DFT results

| Crystal | Space group | Case | Theory | Remark | Result |
|---|---|---|---|---|---|
| anti-CdI2-type dititanium oxide | #164 | - | DFT (PBEsol) | - | electronic DOS in a window of about ±0.2 eV centered on the Fermi energy 0.363 states/eV per atom |
| Pt₂Al₃(101̄0) | #164 | t_film = 7.3 Å | DFT (PBEsol) | - | work function φ 4.8 eV |
| Hf2Ag | I4/mmm | (100) surface, 6.4 Å film | DFT (PBE) | - | work function φ 3.5 eV |
| Pd₄TeSe₃S₄ | #1 | - | DFT (PBEsol) | - | formation energy -0.3 eV/atom |
| wurtzite BP | P63mc | neutral B vacancy, 36-atom cell | DFT (PBE) | doubtful: the moment doesn't fit the electron count, so bands are partly filled on this k-mesh | total magnetic moment per cell 0.621 μ_B; largest on-site spin moment 0.190 μ_B |
| zirconium dodecaboride (ZrB₁₂) | #225 | (001) facet, t_film = 7.4 Å | PET-MAD-S 1.6 (machine-learned potential) | - | surface energy γ 3.7 J/m^2 |
| CrZn₃As₂Cl₂ | #35 | - | r2SCAN+rVV10 | - | electronic DOS in a window of about ±0.4 eV centered on the Fermi energy 0.215 states/eV per atom; spin polarization near EF 94.04 %; largest on-site spin moment 3.461 μ_B |
| WMoSi₄ | #12 | - | DFT (PBEsol) | - | unit-cell edge length a 8.444 angstrom; cell length b 3.195 angstrom; c-axis length 6.390 angstrom |
| BaLiTeF(100) | #129 | t_film = 6.7 Å | DFT (PBEsol) | - | E_vac − E_CBM 2.2 eV |
| niobium oxide diiodide (NbOI₂) | #5 | two-dimensional crystal, 1L | HSE06@PBE | - | E_vac − E_CBM 3.8 eV |
| InAl₄As₄Sb(010) | #44 | t_film = 8.2 Å | DFT (PBE) | - | ionization potential 4.8 eV |
| KYS₂(112̄0) | #166 | t_film = 10.1 Å | HSE06 hybrid DFT | - | theoretical minimum direct band gap 3.039 eV |